Formula	Symmetry	Functional	Remark	Result
Na2Ca3PaS6	C2/m	r2SCAN meta-GGA	-	m_e* 1.50 m_0
ZrPdIn2	Cmcm	r2SCAN meta-GGA	-	imaginary dielectric function ε_2 (interband only) at 3 eV 14; imaginary dielectric function ε_2 (interband only) at 5 eV 9.6
C14H9ClN2O2	P21	r2SCAN+rVV10	-	incompressibility 12 GPa
ordered Hf0.5Zr0.5Au3	C2/m	r2SCAN meta-GGA	-	magnitude of e²qQ/h at the Zr site 17.2 MHz; highest NQR transition frequency for Zr 5.12 MHz
Sr2Ag4In5	Immm	r2SCAN meta-GGA	-	ω_p 4.78 eV; RMS Fermi velocity 7.64 ×10⁵ m/s; ρ_0λ product 17.5 ×10⁻¹⁶ Ω m²; ħω_p,min 4.41 eV; max. plasma freq. 5.09 eV; ρλ product along the best axis 16.4 ×10⁻¹⁶ Ω m²
CsPHSe3	C2/m	r2SCAN+rVV10	-	hydrogen electric field gradient (V_zz) 0.35 ×10²¹ V/m²; EFG asymmetry parameter η at the H site 0.23; magnitude of e²qQ/h at the H site 0.024 MHz; highest NQR transition frequency for H 0.019 MHz
VNi9Ge2	P4/mmm	r2SCAN meta-GGA	-	g(E_F) 0.41 per eV per atom
Y4PdGa3	Pmm2	r2SCAN meta-GGA	metallic, and in good metals electrons carry most of the heat	B/G 2.76; speed of longitudinal sound waves 4.30 km/s; shear wave velocity 2.13 km/s; average speed of sound 2.39 km/s; θ_D 248 K; theoretical minimum κ_L 0.58 W/mK